Computed values

| Crystal | Symmetry | System | Functional | Remark | Result |
|---|---|---|---|---|---|
| Cu2 Mg1 Se2 Si1 Te2 | C2 | - | r2SCAN | - | formation energy from the elements -0.48 eV per atom |
| In1 Si1 Sr2 | Amm2 | - | r2SCAN-L | - | density of states within about 0.2 eV of the Fermi energy 0.336 states/eV per atom; average Fermi velocity 3.913 10⁵ m/s |
| Cu2 Ga1 Y2 | Cmmm | - | r2SCAN | - | density of states within about 0.2 eV of the Fermi energy 0.604 states/eV per atom |
| AuGaSe2 | P42/m | -1% biaxial strain in the (110) plane | r2SCAN | - | computed smallest direct gap 2.927 eV |
| Co2 Fe3 | C2/m | +2.4% biaxial strain in (001), no Poisson relaxation | HSE06 | - | net spin moment 2.54 μB per atom |
| SrSb3 | C2/m | - | MACE-MPA-0 (machine-learned potential) | - | softest optical mode frequency at q = 0 (negative if unstable) 30.88 cm-1 |
| Pt1 Te1 | R-3m | - | rev-vdW-DF2 | - | softest optical mode frequency at q = 0 (negative if unstable) 88.28 cm-1 |
| Al1 Co1 Ta1 | Imma | - | MACE-MPA-0 (machine-learned potential) | - | polycrystalline shear modulus in the Voigt-Reuss-Hill approximation 94.16 GPa; polycrystalline Young's modulus (Hill) 243.2 GPa; Poisson's ratio νH in the Hill approximation 0.291; polycrystalline P-wave velocity 5.501 km/s; shear sound speed (polycrystalline) 2.985 km/s; Debye temperature from elastic constants 411.6 K |
| As1 Bi2 Cs4 P1 Sr4 | I4mm | - | optB88-vdW | doubtful: it includes the strain energy of another functional's geometry | formation energy from the elements -0.84 eV per atom |
| Be1 Cu2 Pb1 Te4 | I-4 | - | PET-OMat-S (machine-learned potential) | without LO-TO splitting | highest optical phonon frequency at Γ 414 cm-1 |
| Co3 Ni1 Ru4 | Im-3m | at the lattice parameters of Co3NiMn4 | PBEsol+DMFT | - | largest lasting magnetic moment of any d shell in the paramagnetic regime 0.988 μB; maximum instantaneous local moment of a d shell 1.678 μB; ratio of the quasiparticle effective mass to the band mass 2.242 |
| Br2 K1 Li4 N1 | R-3m | - | r2SCAN | - | formation energy from the elements -1.15 eV per atom |